| Crystal | System | Functional | Remark | Total-energy change from separated reactants to separated products [eV] |
|---|---|---|---|---|
| Si dangling bond (O_3≡Si•) near the interface of nitrided SiO2 on Si-strained Si0.75Ge0.25(110) | 6.1 Å into the amorphous SiO2 from interface 1, total charge 0, reaction: Si• + HF → Si-F + H | r²SCAN | one path at one site in one model; not checked against measurements | -1.04 |